Computed values

Formula  Symmetry  Functional  Result
C₃₀H₂₀Cd₃N₁₄S₁₂  #2  r²SCAN+rVV10  electron density-of-states effective mass 15 m_0; effective conduction band density of states (300 K) 1.5e+21 cm^-3; spacing of the two lowest CBs 0.01 eV; hole mass 11 m_0; hole DOS mass mdh 5.9 m_0; effective density of states for holes at T = 300 K 3.6e+20 cm^-3
TlBiVCl6  P-31c  r²SCAN+U+rVV10  electron density-of-states effective mass 2.1 m_0; effective conduction band density of states (300 K) 7.4e+19 cm^-3; separation between the lowest conduction band and the next one of the same spin 0.00 eV; hole mass 14 m_0; hole DOS mass mdh 6.6 m_0; effective density of states for holes at T = 300 K 4.3e+20 cm^-3
Na₃HoTm₂S₆  #12  r²SCAN  electron density-of-states effective mass 1.4 m_0; effective conduction band density of states (300 K) 4.1e+19 cm^-3; spacing of the two lowest CBs 0.44 eV; hole mass 0.94 m_0; hole DOS mass mdh 1.9 m_0; effective density of states for holes at T = 300 K 6.3e+19 cm^-3
CsGd₂CuSeS₃  #63  r²SCAN+rVV10  electron density-of-states effective mass 0.84 m_0; effective conduction band density of states (300 K) 1.9e+19 cm^-3; separation between the lowest conduction band and the next one of the same spin 0.00 eV; hole mass 2.5 m_0; hole DOS mass mdh 4.0 m_0; effective density of states for holes at T = 300 K 2e+20 cm^-3
MgMnSi4O10  P4/ncc  r²SCAN+U  electron density-of-states effective mass 0.64 m_0; effective conduction band density of states (300 K) 1.3e+19 cm^-3; separation between the lowest conduction band and the next one of the same spin 0.40 eV; hole DOS mass mdh 20 m_0; effective density of states for holes at T = 300 K 2.3e+21 cm^-3; energy offset ΔE to the next same-spin valence band 0.00 eV
rhombohedral LaFeO₃  -  r²SCAN+U  electron density-of-states effective mass 26 m_0; effective conduction band density of states (300 K) 3.3e+21 cm^-3; separation between the lowest conduction band and the next one of the same spin 0.03 eV; hole mass 1.1 m_0; hole DOS mass mdh 3.5 m_0; effective density of states for holes at T = 300 K 1.6e+20 cm^-3
PbYAgS₃  #12  r²SCAN  electron density-of-states effective mass 0.34 m_0; effective conduction band density of states (300 K) 4.9e+18 cm^-3; spacing of the two lowest CBs 0.60 eV; hole mass 0.78 m_0; hole DOS mass mdh 1.6 m_0; effective density of states for holes at T = 300 K 4.9e+19 cm^-3
RbYbCoO₃  #63  r²SCAN+U  electron density-of-states effective mass 23 m_0; effective conduction band density of states (300 K) 2.8e+21 cm^-3; separation between the lowest conduction band and the next one of the same spin 0.00 eV; hole mass 2.5 m_0; hole DOS mass mdh 4.3 m_0; effective density of states for holes at T = 300 K 2.2e+20 cm^-3
C4H6N6O3  C2/c  r²SCAN+rVV10  electron density-of-states effective mass 19 m_0; effective conduction band density of states (300 K) 2.2e+21 cm^-3; spacing of the two lowest CBs 0.00 eV; hole mass 5.8 m_0; hole DOS mass mdh 11 m_0; effective density of states for holes at T = 300 K 9.3e+20 cm^-3
Sr₂GdPaO₆  #225  r²SCAN  electron density-of-states effective mass 0.56 m_0; effective conduction band density of states (300 K) 1.1e+19 cm^-3; separation between the lowest conduction band and the next one of the same spin 0.09 eV; hole mass 1.0 m_0; hole DOS mass mdh 5.2 m_0; effective density of states for holes at T = 300 K 3e+20 cm^-3
Na₂Cu(AsO₄)(CO₃)  #11  r²SCAN  electron density-of-states effective mass 12 m_0; effective conduction band density of states (300 K) 1e+21 cm^-3; separation between the lowest conduction band and the next one of the same spin 0.00 eV; hole DOS mass mdh 22 m_0; effective density of states for holes at T = 300 K 2.6e+21 cm^-3; energy offset ΔE to the next same-spin valence band 0.00 eV
C₁₂H₁₂CuN₂O₆S  #15  r²SCAN+rVV10  electron density-of-states effective mass 19 m_0; effective conduction band density of states (300 K) 2.1e+21 cm^-3; separation between the lowest conduction band and the next one of the same spin 0.00 eV; energy offset to the CBM of the other spin channel 0.42 eV; hole mass 20 m_0; hole DOS mass mdh 11 m_0
C₁₀H₁₈N₂O₂  #2  r²SCAN+rVV10  electron density-of-states effective mass 9.9 m_0; effective conduction band density of states (300 K) 7.8e+20 cm^-3; spacing of the two lowest CBs 0.01 eV; hole mass 20 m_0; hole DOS mass mdh 15 m_0; effective density of states for holes at T = 300 K 1.4e+21 cm^-3
Cs₂SnI₃Cl  #71  r²SCAN+rVV10  electron density-of-states effective mass 0.99 m_0; effective conduction band density of states (300 K) 2.5e+19 cm^-3; spacing of the two lowest CBs 0.40 eV; hole mass 0.16 m_0; hole DOS mass mdh 0.60 m_0; effective density of states for holes at T = 300 K 1.2e+19 cm^-3
K2ScNpTe4  P2/m  r²SCAN+rVV10  electron density-of-states effective mass 1.2 m_0; effective conduction band density of states (300 K) 3.2e+19 cm^-3; separation between the lowest conduction band and the next one of the same spin 0.03 eV; hole mass 0.67 m_0; hole DOS mass mdh 1.8 m_0; effective density of states for holes at T = 300 K 6.1e+19 cm^-3
Zn4B6O12Te  I-43m  r²SCAN  electron density-of-states effective mass 0.44 m_0; effective conduction band density of states (300 K) 7.3e+18 cm^-3; spacing of the two lowest CBs 1.21 eV; hole mass 4.5 m_0; hole DOS mass mdh 12 m_0; effective density of states for holes at T = 300 K 1.1e+21 cm^-3
Li6HfZr2N6  P-31m  r²SCAN  electron density-of-states effective mass 2.8 m_0; effective conduction band density of states (300 K) 1.2e+20 cm^-3; spacing of the two lowest CBs 0.36 eV; hole mass 0.63 m_0; hole DOS mass mdh 1.4 m_0; effective density of states for holes at T = 300 K 4.2e+19 cm^-3
Cs₃SnGe₂Cl₉  #164  r²SCAN+rVV10  electron density-of-states effective mass 0.86 m_0; effective conduction band density of states (300 K) 2e+19 cm^-3; spacing of the two lowest CBs 0.00 eV; hole mass 0.090 m_0; hole DOS mass mdh 0.083 m_0; effective density of states for holes at T = 300 K 6e+17 cm^-3
CaCF  #12  r²SCAN  electron density-of-states effective mass 1.9 m_0; effective conduction band density of states (300 K) 6.3e+19 cm^-3; spacing of the two lowest CBs 2.08 eV; hole mass 13 m_0; hole DOS mass mdh 15 m_0; effective density of states for holes at T = 300 K 1.4e+21 cm^-3
CaGeVO5  C2/c  r²SCAN+U  electron density-of-states effective mass 4.0 m_0; effective conduction band density of states (300 K) 2e+20 cm^-3; separation between the lowest conduction band and the next one of the same spin 0.00 eV; hole mass 6.4 m_0; hole DOS mass mdh 6.8 m_0; effective density of states for holes at T = 300 K 4.5e+20 cm^-3
Ca₂CrVO₇  #8  r²SCAN+U  electron density-of-states effective mass 4.7 m_0; effective conduction band density of states (300 K) 2.5e+20 cm^-3; separation between the lowest conduction band and the next one of the same spin 1.15 eV; energy offset to the CBM of the other spin channel 0.74 eV; hole mass 4.1 m_0; hole DOS mass mdh 2.3 m_0
LiZrO(PO4)  C2/c  r²SCAN  electron density-of-states effective mass 2.2 m_0; effective conduction band density of states (300 K) 8e+19 cm^-3; spacing of the two lowest CBs 0.17 eV; hole mass 0.83 m_0; hole DOS mass mdh 10 m_0; effective density of states for holes at T = 300 K 7.9e+20 cm^-3
AuScSnS₃  #63  r²SCAN  electron density-of-states effective mass 1.8 m_0; effective conduction band density of states (300 K) 5.9e+19 cm^-3; spacing of the two lowest CBs 0.00 eV; hole mass 0.42 m_0; hole DOS mass mdh 0.75 m_0; effective density of states for holes at T = 300 K 1.6e+19 cm^-3
In₃UBr₇  #1  r²SCAN+U  electron density-of-states effective mass 7.1 m_0; effective conduction band density of states (300 K) 4.7e+20 cm^-3; separation between the lowest conduction band and the next one of the same spin 0.16 eV; energy offset to the CBM of the other spin channel 1.08 eV; hole mass 2.5 m_0; hole DOS mass mdh 2.3 m_0
LuUF₆  #225  r²SCAN+U  electron density-of-states effective mass 0.39 m_0; effective conduction band density of states (300 K) 6.2e+18 cm^-3; separation between the lowest conduction band and the next one of the same spin 1.38 eV; energy offset to the CBM of the other spin channel 0.13 eV; hole DOS mass mdh 47 m_0; effective density of states for holes at T = 300 K 8.2e+21 cm^-3
Ag₃Zn₂F₇  #139  r²SCAN  electron density-of-states effective mass 0.44 m_0; effective conduction band density of states (300 K) 7.3e+18 cm^-3; spacing of the two lowest CBs 1.89 eV; hole mass 7.8 m_0; hole DOS mass mdh 13 m_0; effective density of states for holes at T = 300 K 1.2e+21 cm^-3
C₂H₇AgN₆O  #14  r²SCAN+rVV10  electron density-of-states effective mass 4.3 m_0; effective conduction band density of states (300 K) 2.2e+20 cm^-3; spacing of the two lowest CBs 0.00 eV; hole mass 1.6 m_0; hole DOS mass mdh 3.0 m_0; effective density of states for holes at T = 300 K 1.3e+20 cm^-3
NASICON-type CsZr₂(PO₄)₃  -  r²SCAN  electron density-of-states effective mass 6.0 m_0; effective conduction band density of states (300 K) 3.7e+20 cm^-3; spacing of the two lowest CBs 0.00 eV; hole mass 8.0 m_0; hole DOS mass mdh 6.6 m_0; effective density of states for holes at T = 300 K 4.2e+20 cm^-3
Sr₃WN₄  #31  r²SCAN  electron density-of-states effective mass 1.4 m_0; effective conduction band density of states (300 K) 4e+19 cm^-3; spacing of the two lowest CBs 0.32 eV; hole mass 2.5 m_0; hole DOS mass mdh 2.5 m_0; effective density of states for holes at T = 300 K 9.9e+19 cm^-3
AgScSe₂  #113  r²SCAN  electron density-of-states effective mass 2.5 m_0; effective conduction band density of states (300 K) 9.7e+19 cm^-3; spacing of the two lowest CBs 0.00 eV; hole mass 0.51 m_0; hole DOS mass mdh 0.50 m_0; effective density of states for holes at T = 300 K 8.9e+18 cm^-3
BaUNbO₆  #163  r²SCAN+U  electron density-of-states effective mass 9.0 m_0; effective conduction band density of states (300 K) 6.8e+20 cm^-3; separation between the lowest conduction band and the next one of the same spin 0.00 eV; energy offset to the CBM of the other spin channel 0.26 eV; hole DOS mass mdh 25 m_0; effective density of states for holes at T = 300 K 3.1e+21 cm^-3
C₃₂H₂₈Ag₂F₂N₂O₄  #2  r²SCAN+rVV10  electron density-of-states effective mass 6.1 m_0; effective conduction band density of states (300 K) 3.8e+20 cm^-3; spacing of the two lowest CBs 0.01 eV; hole mass 48 m_0; hole DOS mass mdh 11 m_0; effective density of states for holes at T = 300 K 9.4e+20 cm^-3